At the HSE06-D3(BJ)//r2SCAN+rVV10 level, a neutral Ga atom on In's site in clean (2×2)-reconstructed InAs(111)B surface (1.92 nm² slab cell) (remark: r2SCAN+rVV10 missed its lab check) shows a segregation energy from the sixth atomic layer to the second atomic layer, negative if favourable of -0.17 eV and a layer-6-to-layer-4 segregation energy, negative values favour segregation of 0.09 eV.